Simulation summary

AgCd2InS4 in I-42m, -3% biaxial strain in the (001) plane by r²SCAN (remark: doubtful) → static dielectric constant 9